Simulation summary

| compound | symmetry | system | theory | cleavage energy [J/m2] |
|---|---|---|---|---|
| HfSSe | P3m1, no. 156 | isolated sheet, 3L | PET-OMat-S+D3(BJ) (machine-learned potential) | 0.43 |